First-principles data

| Formula | Symmetry | Theory | Remark | Formation energy referenced to the I-42m phases of Cu₂HgSnS₄ and Cu₂HgGeS₄ [meV atom⁻¹] |
|---|---|---|---|---|
| orthorhombic ordered Cu₂HgSn₀.₅Ge₀.₅S₄ | Amm2 | HSE06 hybrid DFT | doubtful: it includes the strain energy of another functional's geometry | 4.189 |